Q: What does hybrid DFT (HSE06) give for an O vacancy with added H near the interface of SiO2 on Si0.5Ge0.5(001) strained to Si (0.3 Å into the Si0.5Ge0.5 from interface 1) (remark: one site in one model; shallow levels aren't counted)?
A: The q(EF = E_VBM), Si0.5Ge0.5 is 1 e and the stable charge q at the Si0.5Ge0.5 conduction-band edge Fermi level position is -1 e.